With r²SCAN-L, we obtain for Y₄HfZr₂O₁₂ (yttrium hafnium zirconium oxide) (P1̄) (remark: doubtful: it includes the strain energy of another functional's geometry) a mixing energy relative to Y₄Zr₃O₁₂ and Y₄Hf₃O₁₂ in the P1̄ structure of -3.432 meV per atom.